- LiSbS2 (space group C2/c): PET-MAD-S 1.6+D3(BJ) (machine-learned potential) formation enthalpy -0.87 eV atom⁻¹
- V3CN2 (space group R32): MACE-MPA-0 (machine-learned potential) formation enthalpy -0.74 eV atom⁻¹